{"formula": "tetragonal CCr2PrSi2 (001) surface", "sg": "P4/mmm, no. 123", "case": "different surface termination", "xc": "r2SCAN", "surface energy [J/m^2]": 1.60}
{"formula": "tetragonal CsI2K", "sg": "P4/mmm, no. 123", "xc": "HSE06", "calculated direct band gap [eV]": 4.91}
{"formula": "monoclinic S8SrTiTl5V", "sg": "P2, no. 3", "xc": "r2SCAN+rVV10", "bulk elastic modulus [GPa]": 32}
{"formula": "orthorhombic B4CoTi", "sg": "Pbam, no. 55", "xc": "r2SCAN", "ρ_calc [g/cm^3]": 5.17, "decomposition energy (negative if stable) [meV per atom]": 121, "atomisation energy per atom [eV atom⁻¹]": 6.23, "DOS at the Fermi level [per eV per atom]": 0.36}
{"formula": "inverse spinel Mn2NiO4", "sg": "P4122, no. 91", "case": "double counting: fixed, bands: r2scan, kelvin: 600, wavelength: 633", "xc": "r2SCAN+DMFT at 600 K with no U on the anions and a fixed double counting, paramagnetic, at long wavelengths", "DMFT refractive index n in the long-wavelength limit": 3.09}
{"formula": "orthorhombic CeO4Sr2 (101) surface", "sg": "Pnma, no. 62", "xc": "r2SCAN", "surface energy [J/m^2]": 0.69}
{"formula": "Pr2HfAs2F4", "sg": "P-3m1", "xc": "a learned potential, on a structure that the potential relaxed and DFT didn't", "V_MLIP (MLIP-relaxed geometry, not DFT-relaxed) [Å³ per atom]": 16.78, "E_f (MLIP energy and geometry, not DFT-relaxed) [eV atom⁻¹]": -3.089, "ΔE_MLIP vs. competing phases (MLIP-relaxed, not DFT-relaxed) [meV per atom]": 45}
{"formula": "hexagonal Ge3Nb2Zr3", "sg": "P63/mcm, no. 193", "xc": "r2SCAN", "ρ_calc [g/cm^3]": 7.56, "decomposition energy (negative if stable) [meV per atom]": 19, "atomisation energy per atom [eV atom⁻¹]": 5.99, "DOS at the Fermi level [per eV per atom]": 0.57}
{"formula": "tetragonal CaErSe2", "sg": "P4/mmm, no. 123", "xc": "r2SCAN", "shear modulus [GPa]": 44.8, "tensile modulus [GPa]": 111}
{"formula": "orthorhombic Ba3Bi2", "sg": "Pnma, no. 62", "xc": "HSE06", "calculated bandgap [eV]": 0.69}
{"formula": "2H-AlP", "xc": "HSE06", "net spin moment [μ_B/atom]": 0.00}
{"formula": "monoclinic InSbTeZn", "sg": "Cc, no. 9", "xc": "r2SCAN+rVV10", "ρ_calc [g/cm^3]": 5.67, "decomposition energy (negative if stable) [meV per atom]": 47, "atomisation energy per atom [eV atom⁻¹]": 2.73}
{"formula": "LiZnAlAs2", "sg": "P-4m2", "xc": "HSEsol", "calculated direct band gap [eV]": 1.79, "calculated energy gap including spin-orbit interaction [eV]": 1.69, "ρ_calc [g/cm^3]": 4.32, "decomposition energy (negative if stable) [meV per atom]": 37}
{"formula": "CuZnS2", "sg": "R3m", "xc": "r2SCAN", "E_f [eV atom⁻¹]": -0.62}
{"formula": "orthorhombic S3Sb2", "xc": "HSE06, with r2SCAN's spin-orbit correction", "calculated energy gap of the photodiode's absorbing layer [eV]": 1.76}
{"formula": "orthorhombic BaMg2O7Si2", "sg": "Cmcm, no. 63", "xc": "r2SCAN", "ρ_calc [g/cm^3]": 3.49, "decomposition energy (negative if stable) [meV per atom]": 11, "atomisation energy per atom [eV atom⁻¹]": 6.03}